Calculations on monoclinic B3N2P [Cm] (uniaxial [010] strain of -2.4%) with GFN1-xTB (tight binding) (remark: doubtful) yield a hole effective mass (harmonic mean over directions) of 0.653 m₀.